Computed values

* Mg5Pd4In4 (P-1, no. 2), neutral magnesium vacancy (VMg) (site 1 of 2), supercell size: 26 atoms, reference: pure elements: r2SCAN formation energy 1.5 eV
* BaMgAu (P-6m2, no. 187), potassium incorporated on the barium sublattice (KBa), 1/8 substitution: vdW-DF3-opt2 DOS within ~0.4 eV of E_F 0.709 states/eV per atom